Simulation summary

spin-polarised G₀W₀@r2SCAN (with r2SCAN+U's spin-orbit coupling added) gives AlO3V [R-3, rhombohedral] (start: r²SCAN) a band gap by G0W0 from r2SCAN with spin-orbit coupling of 2.04 eV, a splitting of the conduction edge between the spins by G0W0 from r2SCAN with spin-orbit coupling of 0.00 eV and a margin from the conduction edge up to the lowest empty d level by G0W0 from r2SCAN with spin-orbit coupling of 0.00 eV.